First-principles data

According to HSE06, the orthorhombic ZrPtPd2 (001) surface (Cmcm, No. 63) (t_film = 9.2 Å) has an electron work function of 4.84 eV. According to LDA, the tetragonal CaIr2GaSi (100) surface (P4/nmm, No. 129) (t_film = 8.2 Å) has an electron work function of 4.39 eV. At the optB88-vdW level, the (010) surface of Sr2AgZn (Amm2) (6.8 Å film) shows an electron work function of 2.04 eV. According to HSE12, the (110) surface of Rh2Sn (Pnma) (10.0 Å film) has an electron work function of 4.28 eV. At the HSE06 level, a (11-20) film of LaAuGe (about 9 Å thick (on the ordered crystal's own axes), with Ag for the outermost Au) shows an electron work function of 3.44 eV. At the WC level, a thin (001)-oriented layer of LiYbO2 (ca. 7 Å thick) shows an electron work function of 3.65 eV. At the HSE12s level, the tetragonal Ti2Si (100) surface (I4/mcm, No. 140) (t_film = 15.2 Å) shows an electron work function of 2.82 eV. At the r2SCAN level, the (0001) surface of CrRu3 (P63/mmc) (6.3 Å film) (remark: doubtful) shows an electron work function of 4.66 eV. At the r2SCAN level, a thin (11-20)-oriented layer of SrAl (approx. thickness 9 Å, In instead of the outermost Al) shows an electron work function of 3.37 eV. According to v2-sregTM, the rhombohedral Ca4Au2Ge (10-11) surface (R-3m, No. 166) (t_film = 12.9 Å) has an electron work function of 2.80 eV. According to r2SCAN, the orthorhombic BaMg5Pt2 (100) surface (Immm, No. 71) (t_film = 10.8 Å) has an electron work function of 3.30 eV. According to r2SCAN+SOC, the tetragonal HfTiAuCu (110) surface (P4mm, No. 99) (t_film = 11.6 Å) has an electron work function of 4.43 eV. At the LDA level, the tetragonal CrNiN2 (110) surface (I-42d, No. 122) (t_film = 6.1 Å) shows an electron work function of 5.50 eV. According to r2SCAN, the rhombohedral SrCaNiZn (11-20) surface (R3m, No. 160) (t_film = 6.3 Å) has an electron work function of 2.99 eV. At the r2SCAN level, the orthorhombic HfRhAs (010) surface (Pnma, No. 62) (t_film = 7.8 Å) shows an electron work function of 4.33 eV. According to HSE06, the tetragonal HfTaAu (100) surface (P4/nmm, No. 129) (t_film = 8.6 Å) has an electron work function of 3.76 eV.